CaF₆HgPb [P3m1, #156] by r2SCAN -> optical dielectric constant 2.94, frequency of the lowest-lying optic mode at the zone centre 50 cm^-1, max. Gamma-point phonon frequency (incl. LO/TO splitting) 434 cm^-1, inverse effective dielectric constant (1/ε_∞ − 1/ε_0) 0.266